Calculated properties

formula, space group, method, remark, result, experiment
ThMnBi21Pb5Te20Se4S4, "Cm, #8", r²SCAN+rVV10, the magnetic order is undecided, largest atomic moment 4.49 μB; magnetisation 0.03 T; size of the spin polarisation at Fermi level 2 %; lead of parallel spins over the best other order 0.0 meV per magnetic atom, -
LiFeO2, Fd-3m, r²SCANh, -, largest atomic moment 4.00 μB; magnetisation 1.62 T, "LiFeO2 (tetragonal, I41/amd): ordered moment = 4.5 μB (for Fe, 77 K)"
SnNiO3, "R-3, #148", r²SCAN+U, -, largest atomic moment 1.71 μB; magnetisation 0.00 T; lead of parallel spins over the best other order -2 meV per magnetic atom, -
Ir14Cs5O28, "P-6, #174", r2SCAN meta-GGA, the magnetic order is undecided, largest atomic moment 0.30 μB; magnetisation 0.13 T; size of the spin polarisation at Fermi level 59 %; lead of parallel spins over the best other order 0.0 meV per magnetic atom, -
Ni3O4, "Cmmm, #65", r²SCAN+U, -, largest atomic moment 1.66 μB; magnetisation 0.00 T; lead of parallel spins over the best other order -105 meV per magnetic atom, -
Ga15GdAs16, "I-43m, #217", r2SCAN meta-GGA, the magnetic order is undecided, largest atomic moment 7.02 μB; magnetisation 0.11 T; lead of parallel spins over the best other order 0.0 meV per magnetic atom, -
Mn13Ge2I24, "P-31c, #163", r²SCAN+U+rVV10, the magnetic order is undecided, largest atomic moment 4.62 μB; magnetisation 0.00 T; lead of parallel spins over the best other order -34 meV per magnetic atom, -
LiY7Ni7TiF40, P1, r²SCAN+U, the magnetic order is undecided, largest atomic moment 1.75 μB; magnetisation 0.03 T; lead of parallel spins over the best other order -7 meV per magnetic atom, -
Ru2TiMg2, "I4/mmm, #139", r2SCAN meta-GGA, the magnetic order is undecided, largest atomic moment 0.21 μB; magnetisation 0.06 T; size of the spin polarisation at Fermi level 33 %; lead of parallel spins over the best other order 2 meV per magnetic atom, -
Gd3ZrO5N, Cmc21, HSE06 hybrid DFT, the magnetic order is undecided, largest atomic moment 6.87 μB; magnetisation 0.00 T; lead of parallel spins over the best other order -2 meV per magnetic atom, -
KCu3Ni3ScP8O28, "P1, #1", r²SCAN+U, -, largest atomic moment 1.74 μB; magnetisation 0.02 T; lead of parallel spins over the best other order -6 meV per magnetic atom, -
NaSr6O6(O2), P21/m, DFT (PBEsol), the magnetic order is undecided, largest atomic moment 0.34 μB; magnetisation 0.05 T; size of the spin polarisation at Fermi level 100 %; lead of parallel spins over the best other order 0.0 meV per magnetic atom, -
AuCs2, "P42/mnm, #136", r²SCANh, -, largest atomic moment 0.05 μB; magnetisation 0.05 T, -
TaMn2Li3O6, "Fddd, #70", r²SCAN+U, -, largest atomic moment 4.20 μB; magnetisation 0.00 T; lead of parallel spins over the best other order -46 meV per magnetic atom, -
CoFe2NbTiSi, "Cmc21, #36", r2SCAN meta-GGA, -, largest atomic moment 2.31 μB; magnetisation 0.00 T; size of the spin polarisation at Fermi level 0.00 %; lead of parallel spins over the best other order -33 meV per magnetic atom, -
InNi6Te, "P-6m2, #187", r²SCAN+rVV10, the magnetic order is undecided, largest atomic moment 0.08 μB; magnetisation 0.03 T; size of the spin polarisation at Fermi level 2 %; lead of parallel spins over the best other order 0.2 meV per magnetic atom, -
Co3FeB2, "Fmm2, #42", r2SCAN meta-GGA, -, largest atomic moment 2.65 μB; magnetisation 1.46 T; size of the spin polarisation at Fermi level 34 %; lead of parallel spins over the best other order 79 meV per magnetic atom, -
W8Cr7CuSr16O48, "P-1, #2", r²SCAN+U, -, largest atomic moment 2.40 μB; magnetisation 0.11 T; lead of parallel spins over the best other order -98 meV per magnetic atom, -
Mg8Sc24B32F3, "P3m1, #156", r2SCAN meta-GGA, the magnetic order is undecided, largest atomic moment 0.11 μB; size of the spin polarisation at Fermi level 4 %, -
ThFeO3, "Pnma, #62", r²SCAN+U, -, largest atomic moment 3.40 μB; magnetisation 0.00 T; lead of parallel spins over the best other order -48 meV per magnetic atom, -
YbBO3, R-3c, r2SCAN meta-GGA, the magnetic order is undecided, largest atomic moment 0.93 μB; magnetisation 0.20 T; lead of parallel spins over the best other order 0.0 meV per magnetic atom, -
MnSnAs2, I-42d, HSE06+D3, -, largest atomic moment 4.27 μB; magnetisation 0.00 T; lead of parallel spins over the best other order -71 meV per magnetic atom, -
MnFe14Ga, Cmmm, r2SCAN meta-GGA, -, largest atomic moment 3.17 μB; magnetisation 2.41 T; size of the spin polarisation at Fermi level 54 %; lead of parallel spins over the best other order 10 meV per magnetic atom, -
NiThB2O6, "R-3, #148", r²SCAN+U, the magnetic order is undecided, largest atomic moment 1.74 μB; magnetisation 0.00 T; lead of parallel spins over the best other order 0.0 meV per magnetic atom, -